DFT results

InGaZnO4 (amorphous), O atom (bonded to 2 Ga and 1 Zn at 1.84 to 1.97 Å), pristine, quenched model 2 by r²SCAN with semicore states (remark: such values missed their lab check; a learned potential made the glass) -> quadrupole coupling C_Q of ¹⁷O -4.86 MHz
amorphous 5:1:3 indium-gallium-zinc oxide, O atom (bonded to 3 In and 1 Zn; 3.56 Å from the defect) at interstitial H (charge +1; as a hydroxyl; nearest metals In at 2.5 Å, In at 2.5 Å, In at 3.0 Å, In at 3.0 Å and In at 3.0 Å) by HSE06 on r²SCAN geometries (remark: such values missed their lab check; a learned potential made the glass) -> quadrupole coupling C_Q of ¹⁷O 2.81 MHz
amorphous In-Ga-Zn oxide (In:Ga:Zn = 1:3:2), O atom (bonded to 1 In, 1 Ga and 1 Zn; 2.88 Å from the defect) at an O vacancy holding two H (charge 0; as two H on metals; the missing O was bonded to 2 In, 1 Ga and 1 Zn; nearest metals In at 1.6 Å, Ga at 1.8 Å, Zn at 2.7 Å, In at 3.3 Å and Ga at 3.8 Å) by LAK on r²SCAN geometries (remark: such values missed their lab check; a learned potential made the glass; the structure isn't a minimum in HSE06; includes a lasting rearrangement of the glass) -> quadrupole coupling C_Q of ¹⁷O 4.29 MHz
amorphous In-Ga-Zn oxide (In:Ga:Zn = 3:1:1), O atom (bonded to 4 In at 2.09 to 2.33 Å), defect-free, quenched sample 3 by HSE06 on r²SCAN geometries (remark: such values missed their lab check; a learned potential made the glass) -> quadrupole coupling C_Q of ¹⁷O -2.05 MHz